Task: estimate the r²SCAN+rVV10 result for one HF molecule in a-SiBCN (8 at.% H, Si$_{28}$B$_{24}$N$_{54}$C$_{8}$H$_{10}$ supercell) (static geometry at the minimum-energy site of one simulation cell, centre 2.56 Å from the closest atom of the guest-free glass, closest contact H···N = 1.70 Å) (remark: the glass is a bond-switching model; for the intact gas, which may also react with the glass).
Answer: rigid-host harmonic ω$_{max}$ of the guest 2980 cm^-1, 2nd highest harmonic normal-mode frequency of the gas species with the glass network fixed 930 cm^-1, 3rd highest harmonic vibrational wavenumber of the guest in the rigid glass 830 cm^-1, harmonic vibrational frequency of the guest's 4th highest mode with the glass atoms frozen 200 cm^-1, harmonic vibrational frequency of the guest's 5th highest mode with the glass atoms frozen 110 cm^-1 and harmonic vibrational frequency of the guest's 6th highest mode with the glass atoms frozen 90 cm^-1